Computed values

1. SrSbSe2F (space group P4/nmm): HSE06 (remark: doubtful: the gap is so narrow that the bands may be crossed or inverted) computed lowest direct band-gap energy E_dir 0.132 eV
2. rhombohedral BiSbSeTe₂ (space group R3m), +1.2% [0001] uniaxial strain: HSE06@PBE (remark: doubtful: the gap is so narrow that the bands may be crossed or inverted) computed lowest direct band-gap energy E_dir 0.094 eV
3. tetragonal TiWO₅ (space group I4mm), at 12 GPa: HSE06 computed lowest direct band-gap energy E_dir 2.252 eV
4. cubic Ba₂ZnMoO₆ (space group Fm-3m): HSE06@PBE computed lowest direct band-gap energy E_dir 4.087 eV
5. ScGa4Al3N8 (space group Pm): LDA computed lowest direct band-gap energy E_dir 2.858 eV
6. PTO, isolated sheet: LDA (remark: doubtful) computed lowest direct band-gap energy E_dir 3.059 eV
7. trigonal Na₂LiClBr₂ (space group P3m1), (0001) biaxial strain, ε∥ = -3%, ε⊥ = 0: HSE06@PBE computed lowest direct band-gap energy E_dir 5.496 eV
8. trigonal ScGa₂BN₄ (space group P3m1): GW (G0W0 from PBE) computed lowest direct band-gap energy E_dir 3.554 eV